Task: estimate the r2SCAN meta-GGA result for P substituting for S (next to 3 W) in a sheet of TaW2SnS8 (1 in 32).
Answer: cell length a 3.316 angstrom, lattice constant b 11.68 angstrom, out-of-plane distance between the outermost atoms 3.148 angstrom, average distance from the impurity site to the 3 nearest atoms 2.410 angstrom and change in the in-plane area per atom 0.117 %

Q: What does r2SCAN meta-GGA give for the (001) surface of BaTeS3 in Pnma (5.5 Å film)?
A: The calculated energy band gap is 2.35 eV.

Q: What does GGA-PBEsol give for a neutral Sb self-interstitial in As2 Ga1 In5 Sb4 in Pm (24-site supercell)?
A: The displacement d_max of the most displaced host atom is 2.787 angstrom.

Task: estimate the r2SCAN meta-GGA result for Cu2CdSiSe4 in Pmn21.
Answer: cell length a 8.016 angstrom, lattice constant b 6.810 angstrom and cell length c 6.569 angstrom

Q: What does GGA-PBEsol give for a neutral missing Te atom (site 1 of 3) in Pb7 S3 Se1 Te3 in Cm (42-site supercell)?
A: The calculated electronic gap between occupied and empty levels is 0.065 eV and the calculated largest energy gap near the Fermi level is 0.298 eV.

Q: What does rMS-RPBEl give for Cr3Si-type V3Ge?
A: The density of electronic states g(E) within roughly 0.4 eV on either side of the Fermi level is 1.223 states/eV per atom.

Q: What does r²SCAN+rVV10 give for Zn substituting for Pt in Cu3 Pt2 in C2/m (site fraction 1/12) (remark: doubtful: it includes the strain energy of another functional's geometry)?
A: The energy of substitution is -0.63 eV.

Q: What does r2SCAN meta-GGA give for Ni substituting for Zn (site 1 of 3) in La2 Mg3 Zn3 in R3m (site fraction 1/12)?
A: The density of electronic states g(E) within roughly 0.4 eV on either side of the Fermi level is 0.435 states/eV per atom.

Q: What does r²SCAN-L give for Nb1 S2 Se1 Sn1 Te1 in Cm?
A: The density of electronic states g(E) within roughly 0.4 eV on either side of the Fermi level is 0.388 states/eV per atom.

Task: estimate the GGA-PBEsol result for Au2 In1 Lu2 in P4/mbm (remark: doubtful).
Answer: density of electronic states g(E) within roughly 0.2 eV on either side of the Fermi level 0.554 states/eV per atom

Q: What does PET-OMat-S (machine-learned potential) give for W substituting for vanadium in Al5 V4 in I4/mmm (site fraction 1/12)?
A: The energy of substitution is 0.40 eV.

Task: estimate the PET-OMAD-S (machine-learned potential) result for a neutral missing Rh atom (11-fold site) in Ge3 Hf1 P1 Rh6 in P-6m2 (33-site supercell, all Δμ = 0 relative to the elemental phases).
Answer: formation energy 1.40 eV